Within HSE06, NaAlS2 (space group I-42d) is found to have a calculated energy gap of 4.78 eV.
Within HSE06, As2AuKMn2 (space group I4mm) is found to have a calculated energy gap of 1.28 eV.